When CrHf2N4 (R3m) is calculated with DFT-r2SCAN, the heat of formation is -1.37 eV per atom.

When IrRu3 (R-3m, no. 166) is calculated with DFT-r2SCAN, the K0 is 351 GPa.

We ran HSE06+D3 on chalcopyrite CdSiAs2 (I-42d) and found that its magnetization M is 0.00 μ_B/atom.

We ran DFT-r2SCAN on a neutral O vacancy in Ni5O12Ta3 (R3c, no. 161) (O-rich regime) and found that its defect formation energy is 3.78 eV.

We ran DFT-r2SCAN on AlOs2Si (Fm-3m, no. 225) and found that its K0 is 289 GPa.

We ran r²SCAN+rVV10 on the (101) surface of BiHgO2Cl (P21/m) and found that its γ_surf is 0.48 J/m2.

We ran DFT-r2SCAN on S6Sc3Y (Ia-3, no. 206) and found that its volume per atom is 22.5 Å3/atom.

When CaO (I4/m, no. 87) is calculated with DFT-r2SCAN, the EST(h⁺) is 0.53 eV and the STH level depth is 1.50 eV.

We ran r²SCAN+U+rVV10 on CuSb6O8(SO4)2 (P-1) and found that its K0 is 45 GPa.

We ran DFT-r2SCAN on GeIrO4 (P2/m, no. 10) and found that its calculated density is 7.67 g/cm³, its E_hull (compound itself excluded from the hull) is 237 meV/atom and its atomization energy per atom is 4.87 eV per atom.

We ran DFT-r2SCAN on KO4YZr (Pmmn, no. 59) and found that its calculated density is 3.81 g/cm³, its E_hull (compound itself excluded from the hull) is 74 meV/atom and its atomization energy per atom is 6.44 eV per atom.

When the (001) surface plane of Al2CuO4 (P4122, no. 91) is calculated with r²SCAN+U (remark: may be polar), the γ_surf is 1.91 J/m2.